First-principles data

At the r²SCAN level, rhombohedral francium calcium zinc fluoride (Fr2CaZn3F12) (R-3m) shows a Bader volume averaged over Fr sites of 41.1 Å3, a Bader volume averaged over Ca sites of 11.8 Å3, a Bader volume averaged over Zn sites of 7.5 Å3 and a Bader volume averaged over F sites of 14.9 Å3.
At the r²SCAN level, BaCu2Al3 (Cmcm) shows a Bader volume averaged over Ba sites of 26.2 Å3, a Bader volume averaged over Cu sites of 20.8 Å3 and a Bader volume averaged over Al sites of 15.5 Å3.
According to r²SCAN, orthorhombic V-Ru compound V3Ru (Immm) has a Bader volume averaged over V sites of 11.2 Å3 and a Bader volume averaged over Ru sites of 19.0 Å3.
At the r²SCAN level, Hf4NiN2 (Cmcm) shows a Bader volume averaged over Hf sites of 13.9 Å3, a Bader volume averaged over Ni sites of 20.6 Å3 and a Bader volume averaged over N sites of 12.3 Å3.
At the r2SCAN+rVV10 level, monoclinic lithium lanthanum yttrium telluride (Li3LaY2Te6) (C2/m) shows a Bader volume averaged over Li sites of 4.3 Å3, a Bader volume averaged over La sites of 22.9 Å3, a Bader volume averaged over Y sites of 16.4 Å3 and a Bader volume averaged over Te sites of 47.4 Å3.
At the r2SCAN+rVV10 level, orthorhombic ordered InAs0.25P0.75 (Amm2) shows a Bader volume averaged over In sites of 21.9 Å3, a Bader volume averaged over As sites of 31.7 Å3 and a Bader volume averaged over P sites of 29.9 Å3.
According to r²SCAN, orthorhombic Mg-In compound MgIn2 (Immm) has a Bader volume averaged over Mg sites of 8.8 Å3 and a Bader volume averaged over In sites of 31.5 Å3.
At the r2SCAN+rVV10 level, monoclinic ordered Ba0.5Sr0.5As3 (Cm) shows a Bader volume averaged over Ba sites of 26.3 Å3, a Bader volume averaged over Sr sites of 20.3 Å3 and a Bader volume averaged over As sites of 27.3 Å3.
According to r2SCAN+rVV10, monoclinic C14H16N2O2 (C2/c) has a Bader volume averaged over C sites of 10.3 Å3, a Bader volume averaged over H sites of 5.6 Å3, a Bader volume averaged over O sites of 12.6 Å3 and a Bader volume averaged over N sites of 16.0 Å3.
According to r²SCAN, cubic Ca-Y-Ni compound CaY12Ni6 (Im-3) has a Bader volume averaged over Ca sites of 19.8 Å3, a Bader volume averaged over Y sites of 25.4 Å3 and a Bader volume averaged over Ni sites of 27.7 Å3.
According to r2SCAN+U, cubic potassium uranium tantalum oxide (K2UTaO6) (Fm-3m) has a Bader volume averaged over K sites of 17.0 Å3, a Bader volume averaged over U sites of 15.2 Å3, a Bader volume averaged over Ta sites of 9.0 Å3 and a Bader volume averaged over O sites of 14.2 Å3.
At the r2SCAN+rVV10 level, Rb2TeS2 (Cmc21) shows a Bader volume averaged over Rb sites of 27.8 Å3, a Bader volume averaged over Te sites of 35.0 Å3 and a Bader volume averaged over S sites of 33.9 Å3.
At the r2SCAN+rVV10 level, orthorhombic GaPoBr (Pnnm) shows a Bader volume averaged over Ga sites of 18.5 Å3, a Bader volume averaged over Po sites of 40.1 Å3 and a Bader volume averaged over Br sites of 37.3 Å3.
At the r²SCAN level, monoclinic La-Cu-Ag compound La3Cu3Ag (C2/m) shows a Bader volume averaged over La sites of 25.8 Å3, a Bader volume averaged over Cu sites of 22.2 Å3 and a Bader volume averaged over Ag sites of 23.5 Å3.
At the r²SCAN level, Tm2Co2Al (Immm) shows a Bader volume averaged over Tm sites of 16.1 Å3, a Bader volume averaged over Co sites of 20.9 Å3 and a Bader volume averaged over Al sites of 15.0 Å3.
According to r2SCAN+U, tetragonal strontium manganese fluoride (Sr2MnF6) (P4_2/mnm) has a Bader volume averaged over Sr sites of 17.6 Å3, a Bader volume averaged over Mn sites of 10.4 Å3 and a Bader volume averaged over F sites of 18.0 Å3.
According to r²SCAN, monoclinic Ba-Sr compound Ba5Sr (Cm) has a Bader volume averaged over Ba sites of 61.6 Å3 and a Bader volume averaged over Sr sites of 73.9 Å3.
At the r²SCAN level, rhombohedral Sc-Rh-Cu-Ga compound Sc4Rh2CuGa (R-3m) shows a Bader volume averaged over Sc sites of 10.9 Å3, a Bader volume averaged over Rh sites of 26.3 Å3, a Bader volume averaged over Cu sites of 19.4 Å3 and a Bader volume averaged over Ga sites of 22.2 Å3.
According to r²SCAN, hexagonal zirconium platinum arsenide (Zr6PtAs2) (P-62m) has a Bader volume averaged over Zr sites of 17.2 Å3, a Bader volume averaged over Pt sites of 27.2 Å3 and a Bader volume averaged over As sites of 25.8 Å3.
At the r²SCAN level, TiVC (Pnma) shows a Bader volume averaged over Ti sites of 10.8 Å3, a Bader volume averaged over V sites of 13.1 Å3 and a Bader volume averaged over C sites of 11.9 Å3.
According to r2SCAN+U+rVV10, monoclinic francium chromium bromide (FrCrBr3) (C2/m) has a Bader volume averaged over Fr sites of 41.9 Å3, a Bader volume averaged over Cr sites of 12.1 Å3 and a Bader volume averaged over Br sites of 35.8 Å3.
At the r²SCAN level, monoclinic barium magnesium titanium nitride (BaMg3TiN4) (Cm) shows a Bader volume averaged over Ba sites of 22.8 Å3, a Bader volume averaged over Mg sites of 5.4 Å3, a Bader volume averaged over Ti sites of 8.8 Å3 and a Bader volume averaged over N sites of 19.4 Å3.
At the r2SCAN+rVV10 level, monoclinic C11H11ClN4O2 (Cc) shows a Bader volume averaged over C sites of 8.4 Å3, a Bader volume averaged over H sites of 5.6 Å3, a Bader volume averaged over O sites of 18.6 Å3, a Bader volume averaged over N sites of 13.7 Å3 and a Bader volume averaged over Cl sites of 30.5 Å3.
At the r2SCAN+U level, monoclinic PbV2O10P2 (P2_1/c) shows a Bader volume averaged over Pb sites of 22.1 Å3, a Bader volume averaged over V sites of 7.6 Å3, a Bader volume averaged over P sites of 2.8 Å3 and a Bader volume averaged over O sites of 14.6 Å3.